{"formula": "dimolybdenum phosphide (Mo2P)", "sg": "Pnnm, orthorhombic", "xc": "r2SCAN", "shear modulus [GPa]": 108, "Young's modulus (Y) [GPa]": 283}
{"formula": "CuNbWO6", "sg": "R3, rhombohedral", "xc": "r2SCAN+U", "shear modulus [GPa]": 39, "Young's modulus (Y) [GPa]": 107}
{"formula": "La4IrCu2Si3HI", "sg": "P3m1", "xc": "r2SCAN", "shear modulus [GPa]": 37, "Young's modulus (Y) [GPa]": 96}
{"formula": "CaFeCoSi2", "sg": "I-4m2", "xc": "r2SCAN", "shear modulus [GPa]": 74, "Young's modulus (Y) [GPa]": 179}